First-principles data

We ran HISS on an O vacancy defect near the polar-face SiO$_2$/4H-SiC interface, model no. 3 (5.2 Å into amorphous SiO$_2$ from interface 2 (C face, (000$\bar{1}$), of 4H-SiC), site bonded to 2 Si) (remark: one site in one model; a metastable level in HSE06; the same calculation in HSE06 missed its lab check) and found that its position of the +1/0 charge transition level relative to the valence-band maximum of 4H-SiC is 0.63 eV.